First-principles data

Crystal & Symmetry & Theory & Phonon-limited resistivity at 300 K [μΩ cm] \\
\hline
CuGa2LaMg & I-4m2 & r2SCAN & 21 \\